Calculated properties

Calculations on Rh1 Si2 Zn1 (space group P4/nmm) with DFT-LDA yield a V/N of 14.0 Å³/atom.